r²SCAN+rVV10 predicts that the cubic HfN (100)/rhombohedral BaTiO₃ (11-20) interface (remark: this method failed a lab check: work of separation) has an ideal work of separation (W_sep) of 1.88 J m-2. r²SCAN+rVV10 predicts that the triclinic CaGe₂O₅ (10-1)/rhombohedral GeSb₂Te₄ (0001) interface has an ideal work of separation (W_sep) of 0.420 J m-2, a shortest interatomic distance across the interface of 2.76 Å and an interfacial dipole energy of -0.395 eV. r²SCAN+rVV10 gives the cubic RbBr (110)/cubic KMnF₃ (110) interface an ideal work of separation (W_sep) of 0.434 J m-2, a shortest interatomic distance across the interface of 2.66 Å and an interfacial dipole energy of -0.304 eV. r²SCAN+rVV10 predicts that the hcp Os (0001)/fcc Au (111) interface, lattice match 4 has an ideal work of separation (W_sep) of 3.43 J m-2, a shortest interatomic distance across the interface of 2.65 Å and a work function difference (film minus the substrate) of 0.115 eV. r²SCAN+rVV10 gives the zinc-blende BeTe (100)/Ruddlesden-Popper Ca₃Ti₂O₇ (100) interface an ideal work of separation (W_sep) of 1.73 J m-2, a shortest interatomic distance across the interface of 1.50 Å and an interfacial dipole energy of 3.83 eV. r²SCAN+rVV10 gives I4/m Hf5Te4(110) on Pmc21 AlGaN2(100) [wurtzite (11-20)] (remark: this method failed a lab check: work of separation) an ideal work of separation (W_sep) of 1.43 J m-2. r²SCAN+rVV10 gives Fm-3m Al(100) on P4/nmm NdOCl(001) (remark: this method failed a lab check: work of separation) an ideal work of separation (W_sep) of 0.241 J m-2. r²SCAN+rVV10 predicts that the rhombohedral SrSn₂As₂ (0001)/rock-salt MgO (100) interface (remark: this method failed a lab check: work of separation) has an ideal work of separation (W_sep) of 0.317 J m-2. r²SCAN+rVV10 predicts that the rhombohedral Sr₃P₂O₈ (0001)/rhombohedral AlF₃ (0001) interface has an ideal work of separation (W_sep) of 0.291 J m-2, a shortest interatomic distance across the interface of 2.58 Å and an interfacial dipole energy of -0.348 eV. r²SCAN+rVV10 predicts that the hexagonal Na₃P (0001)/rhombohedral Al₂O₃ (0001) interface has an ideal work of separation (W_sep) of 2.37 J m-2, a shortest interatomic distance across the interface of 2.27 Å and an interfacial dipole energy of -2.14 eV. r²SCAN+rVV10 predicts that F-43m ZnTe(110) on Immm K2PtS2(011) has an ideal work of separation (W_sep) of 0.282 J m-2, a shortest interatomic distance across the interface of 2.42 Å and an interfacial dipole energy of 1.39 eV. r²SCAN+rVV10 gives the C49 ZrSi₂ (010)/cubic HfB₁₂ (100) interface an ideal work of separation (W_sep) of 3.71 J m-2, a shortest interatomic distance across the interface of 2.08 Å and a work function difference (film minus the substrate) of -0.539 eV. r²SCAN+rVV10 predicts that the cubic Tl₂PtCl₆ (111)/rhombohedral KTbS₂ (0001) interface has an ideal work of separation (W_sep) of 0.415 J m-2, a shortest interatomic distance across the interface of 3.00 Å and an interfacial dipole energy of 3.26 eV. r²SCAN+rVV10 gives the tetragonal Hf₃Si₂ (100)/cubic FeNi₃ (100) interface an ideal work of separation (W_sep) of 4.57 J m-2, a shortest interatomic distance across the interface of 2.27 Å and a work function difference (film minus the substrate) of -0.575 eV. r²SCAN+rVV10 predicts that the cubic PtP₂ (100)/tetragonal ZnSiAs₂ (100) interface has an ideal work of separation (W_sep) of 1.14 J m-2, a shortest interatomic distance across the interface of 2.41 Å and an interfacial dipole energy of 0.472 eV. r²SCAN+rVV10 gives a Cu (001)/CaTiO₃ (001) stack (remark: this method failed a lab check: a work of adhesion's change between two substrates) a separation work of 1.01 J m-2, a work of adhesion (capped at twice the metal surface energy) of 1.01 J m-2 and a contact angle of 120 deg. r²SCAN+rVV10 predicts that P-3m1 SrMg2Sb2(0001) on F-43m GaAs(110), fit 3 has an ideal work of separation (W_sep) of 0.692 J m-2, a shortest interatomic distance across the interface of 2.54 Å and an interfacial dipole energy of -1.24 eV. r²SCAN+rVV10 gives the rhombohedral NaScO₂ (10-14)/trigonal MgCl₂ (0001) interface, lattice match 2 an ideal work of separation (W_sep) of 0.265 J m-2, a shortest interatomic distance across the interface of 2.95 Å and an interfacial dipole energy of 0.0991 eV. r²SCAN+rVV10 gives the hexagonal Hf₂S (0001)/cubic Mg₂Ge (111) interface (remark: this method failed a lab check: work of separation) an ideal work of separation (W_sep) of 1.82 J m-2. r²SCAN+rVV10 gives P63/mmc Mg(0001) on I4/mcm CuAl2(110) an ideal work of separation (W_sep) of 1.66 J m-2, a shortest interatomic distance across the interface of 2.64 Å and a work function difference (film minus the substrate) of -0.519 eV. r²SCAN+rVV10 gives the fcc Al (111)/cubic Mo₃Ga (100) interface, lattice match 3 an ideal work of separation (W_sep) of 4.08 J m-2, a shortest interatomic distance across the interface of 2.58 Å and a work function difference (film minus the substrate) of -0.0777 eV. r²SCAN+rVV10 predicts that the orthorhombic Nb₂C (201)/cubic TaN (100) interface has an ideal work of separation (W_sep) of 4.22 J m-2, a shortest interatomic distance across the interface of 2.14 Å and a work function difference (film minus the substrate) of 0.885 eV. r²SCAN+rVV10 gives the tetragonal PaAs₂ (001)/bcc Ta (110) interface an ideal work of separation (W_sep) of 3.51 J m-2, a shortest interatomic distance across the interface of 2.58 Å and a work function difference (film minus the substrate) of -0.320 eV. r²SCAN+rVV10 gives the monoclinic InGa₃N₄ (010) [wurtzite (11-20)]/hexagonal ZnO (11-20) interface an ideal work of separation (W_sep) of 3.34 J m-2, a shortest interatomic distance across the interface of 1.93 Å and an interfacial dipole energy of -0.0412 eV.